Computed values

Cu1 O8 P2 Zn2 (P-1), (001) face, film 18.4 angstroms in thickness | BEEF-vdW | ionisation energy: 7.5 eV
intermetallic RhCoZnAl (F-43m), neutral Zn-on-Co antisite defect (Zn_Co), 32-atom simulation cell | PBEsol | mean density of states in a window of roughly ±0.4 eV centred on EF: 0.428 states/eV per atom